{"formula": "Ba1 In4 Zn1", "sg": "Cmcm", "xc": "DFT-r2SCAN", "interband imaginary permittivity ε″ at 3 eV": 11, "interband imaginary permittivity ε″ at 5 eV": 3.3}
{"formula": "Fe3 Ir1 Rh1", "sg": "Cmcm", "xc": "DFT-r2SCAN", "V_zz(Rh) [×10²¹ V/m²]": 1.43, "EFG asymmetry parameter η at the Rh site": 0.01}
{"formula": "Li2Ti2NiPdGa2", "sg": "P-4m2", "xc": "DFT-r2SCAN", "nearest-neighbour Li–Ga distance [Å]": 2.55, "nearest-neighbour Li–Ti distance [Å]": 2.55, "nearest-neighbour Ti–Ni distance [Å]": 2.55, "nearest-neighbour Pd–Ga distance [Å]": 2.62}
{"formula": "Br4 Cu1 Rb1 Tl1", "sg": "P-1", "xc": "DFT-HSE06", "largest unsigned sphere-projected magnetic moment among copper sites [Bohr magnetons]": 0.57}
{"formula": "C6H6CuN5", "sg": "Pmmn", "xc": "r2SCAN+rVV10 shifted to the HSE06 gap", "long-wavelength refractive index": 1.72, "clamped-ion dielectric permittivity ε(∞)": 2.95, "refractive index n (λ = 589 nm)": 1.75, "birefringence in the long-wavelength limit": 0.175, "birefringence value (Δn) at λ = 589 nm": 0.188, "Abbe no.": 29}
{"formula": "half-Heusler HfPdSn", "sg": "F-43m", "xc": "DFT-HSE06", "calculated band gap [eV]": 0.6}
{"formula": "Al1 Pt6 Ti1", "sg": "P4/mmm", "xc": "DFT-r2SCAN", "first-neighbor distance r(Pt–Pt) [Å]": 2.75, "nearest-neighbour Ti–Pt distance [Å]": 2.75, "nearest-neighbour Pt–Al distance [Å]": 2.76}
{"formula": "Ra3 S7 Th1", "sg": "Imm2", "xc": "r2SCAN+rVV10", "first-neighbor distance r(S–S) [Å]": 2.10, "nearest-neighbour Th–S distance [Å]": 2.83, "nearest-neighbour Ra–S distance [Å]": 3.22}